DFT results

When monoclinic Ta10NiPt in C2/m is calculated with LDA, the density of states within about 0.4 eV of the Fermi energy is 0.925 states/eV per atom.
We ran optB88-vdW on monoclinic CdZn2SeTe2 in P2 and found that its V/N is 27.1 Å^3/atom.